Computed values

crystal & case & method & remark & result \\
\hline
amorphous InGaZnO_x (In/Ga/Zn molar ratio 1/1/4) & O atom (bonded to 1 In and 2 Zn; 3.48 Å from the defect) at an O vacancy (charge 0; the missing O was bonded to 1 In, 1 Ga and 1 Zn; nearest metals Ga at 1.4 Å, In at 1.8 Å, Zn at 2.5 Å, In at 3.5 Å and In at 3.5 Å) & r2SCAN & not checked against measurements; a learned potential made the glass; with the core hole its sign may differ & O 1s XPS binding energy shift (initial-state approximation) referenced to the mean of all O sites in the defect-free film -0.13 eV; O 1s binding energy shift in the initial-state approximation, relative to the same atom without the defect -0.02 eV \\
amorphous InGaZnO4 (cooled at 270 K/ps) & O atom (bonded to 2 In and 1 Ga; 3.07 Å from the defect) at an O vacancy holding two H (charge 0; as two H on metals; the missing O was bonded to 2 In and 1 Ga; nearest metals Ga at 1.8 Å, In at 2.3 Å, Zn at 2.8 Å, In at 2.9 Å and Zn at 3.5 Å) & r2SCAN & not checked against measurements; a learned potential made the glass; includes a lasting rearrangement of the glass; with the core hole its sign may differ & O 1s XPS binding energy shift (initial-state approximation) referenced to the mean of all O sites in the defect-free film 0.06 eV; O 1s binding energy shift in the initial-state approximation, relative to the same atom without the defect -0.04 eV \\
amorphous InZnO_x (In/Zn = 1/3) & O atom (bonded to 1 In and 3 Zn; 2.84 Å from the defect) at an O vacancy (charge 0; the missing O was bonded to 1 In and 3 Zn; nearest metals Zn at 1.7 Å, In at 1.9 Å, Zn at 2.1 Å, Zn at 2.4 Å and Zn at 3.2 Å) & r2SCAN & not checked against measurements; a learned potential made the glass; it may ionize in a larger cell; with the core hole its sign may differ & O 1s XPS binding energy shift (initial-state approximation) referenced to the mean of all O sites in the defect-free film -0.04 eV; O 1s binding energy shift in the initial-state approximation, relative to the same atom without the defect 0.34 eV \\
amorphous InGaZnO_x (In/Ga/Zn molar ratio 1/4/1) & O atom (bonded to 3 Ga; 3.58 Å from the defect) at an O vacancy holding two H (charge 0; as two H on metals; the missing O was bonded to 3 Ga; nearest metals Ga at 1.8 Å, Ga at 2.0 Å, Ga at 2.4 Å, Ga at 2.8 Å and Zn at 3.2 Å) & r2SCAN & not checked against measurements; a learned potential made the glass; with the core hole its sign may differ & O 1s XPS binding energy shift (initial-state approximation) referenced to the mean of all O sites in the defect-free film 0.16 eV; O 1s binding energy shift in the initial-state approximation, relative to the same atom without the defect 0.05 eV \\
amorphous InGaZnO_x (In/Ga/Zn molar ratio 5/1/6) & O atom (bonded to 1 In and 3 Zn; 2.98 Å from the defect) at interstitial H (charge -1; as a hydroxyl; nearest metals Zn at 2.4 Å, Zn at 2.5 Å, In at 2.5 Å, Zn at 2.5 Å and In at 2.9 Å) & r2SCAN & not checked against measurements; a learned potential made the glass; metals trap two of the electrons, and in HSE06 such forms are almost never as stable as charge +1; includes a lasting rearrangement of the glass; without the cell's charged background, about 0.2 eV higher per unit of positive charge; with the core hole its sign may differ & O 1s XPS binding energy shift (initial-state approximation) referenced to the mean of all O sites in the defect-free film -0.14 eV; O 1s binding energy shift in the initial-state approximation, relative to the same atom without the defect -0.40 eV \\
amorphous InGaZnO_x (In/Ga/Zn molar ratio 1/3/6) & O atom (bonded to 2 Ga and 1 Zn; 3.41 Å from the defect) at an O vacancy holding one H (charge -1; as H on metal; the missing O was bonded to 1 In, 1 Ga and 1 Zn; nearest metals Ga at 2.1 Å, Zn at 2.3 Å, Zn at 3.1 Å, In at 3.4 Å and Zn at 3.5 Å) & r2SCAN & not checked against measurements; a learned potential made the glass; it may ionize in a larger cell; metals trap two of the electrons, and in HSE06 such forms are almost never as stable as charge +1; without the cell's charged background, about 0.2 eV higher per unit of positive charge; with the core hole its sign may differ & O 1s XPS binding energy shift (initial-state approximation) referenced to the mean of all O sites in the defect-free film -0.23 eV; O 1s binding energy shift in the initial-state approximation, relative to the same atom without the defect 0.00 eV \\
amorphous InGaO_x (In/Ga = 1/1) & O atom (bonded to 3 Ga; 3.64 Å from the defect) at interstitial H (charge -1; as a hydroxyl; nearest metals Ga at 2.4 Å, Ga at 2.4 Å, Ga at 2.6 Å, In at 2.9 Å and In at 3.1 Å) & r2SCAN & not checked against measurements; a learned potential made the glass; it may ionize in a larger cell; metals trap two of the electrons, and in HSE06 such forms are almost never as stable as charge +1; includes a lasting rearrangement of the glass; without the cell's charged background, about 0.2 eV higher per unit of positive charge; with the core hole its sign may differ & O 1s XPS binding energy shift (initial-state approximation) referenced to the mean of all O sites in the defect-free film -0.31 eV; O 1s binding energy shift in the initial-state approximation, relative to the same atom without the defect -0.09 eV \\
amorphous InGaO_x (In/Ga = 3/1) & O atom (bonded to 2 In and 1 Ga; 3.52 Å from the defect) at an O vacancy holding two H (charge 0; as two H on metals; the missing O was bonded to 2 In and 2 Ga; nearest metals Ga at 2.1 Å, In at 2.1 Å, Ga at 2.2 Å, In at 2.5 Å and Ga at 3.3 Å) & r2SCAN & not checked against measurements; a learned potential made the glass; with the core hole its sign may differ & O 1s XPS binding energy shift (initial-state approximation) referenced to the mean of all O sites in the defect-free film -0.38 eV; O 1s binding energy shift in the initial-state approximation, relative to the same atom without the defect 0.10 eV \\
amorphous InGaZnO_x (In/Ga/Zn molar ratio 4/2/3) & O atom (bonded to 3 In and 1 Zn; 3.72 Å from the defect) at an O vacancy (charge +2; the missing O was bonded to 2 In, 1 Ga and 1 Zn; nearest metals In at 2.0 Å, Zn at 2.3 Å, Ga at 2.3 Å, In at 2.7 Å and In at 3.4 Å) & r2SCAN & not checked against measurements; a learned potential made the glass; the structure isn't a minimum in HSE06; without the cell's charged background, about 0.2 eV higher per unit of positive charge; with the core hole its sign may differ & O 1s XPS binding energy shift (initial-state approximation) referenced to the mean of all O sites in the defect-free film 0.44 eV; O 1s binding energy shift in the initial-state approximation, relative to the same atom without the defect 0.02 eV \\
amorphous In-Ga-Zn oxide (In:Ga:Zn = 4:1:1) & O atom (bonded to 1 Ga and 3 Zn; 2.95 Å from the defect) at an O vacancy (charge 0; the missing O was bonded to 1 In, 1 Ga and 2 Zn; nearest metals Ga at 1.6 Å, In at 1.7 Å, Zn at 2.4 Å, Zn at 2.5 Å and Zn at 3.5 Å) & r2SCAN & not checked against measurements; a learned potential made the glass; with the core hole its sign may differ & O 1s XPS binding energy shift (initial-state approximation) referenced to the mean of all O sites in the defect-free film 0.16 eV; O 1s binding energy shift in the initial-state approximation, relative to the same atom without the defect -0.12 eV \\
amorphous In-Ga-Zn oxide (In:Ga:Zn = 1:3:2) & O atom (neighbours Ga at 1.84 Å (which has 4 O), Ga at 1.88 Å (5 O), In at 2.17 Å (5 O)), defect-free, quenched sample 7 & r2SCAN & not checked against measurements; a learned potential made the glass & O 1s XPS binding energy shift (initial-state approximation) referenced to the mean of all O sites in the defect-free film 0.26 eV \\
amorphous InGaZnO_x (In/Ga/Zn molar ratio 3/1/1) & O atom (bonded to 2 In and 1 Ga; 3.00 Å from the defect) at an O vacancy holding one H (charge -1; as H on metal; the missing O was bonded to 3 In; nearest metals In at 1.8 Å, In at 1.9 Å, In at 2.1 Å, Ga at 3.5 Å and In at 3.7 Å) & r2SCAN & not checked against measurements; a learned potential made the glass; it may ionize in a larger cell; metals trap two of the electrons, and in HSE06 such forms are almost never as stable as charge +1; without the cell's charged background, about 0.2 eV higher per unit of positive charge; with the core hole its sign may differ & O 1s XPS binding energy shift (initial-state approximation) referenced to the mean of all O sites in the defect-free film 0.29 eV; O 1s binding energy shift in the initial-state approximation, relative to the same atom without the defect 0.06 eV \\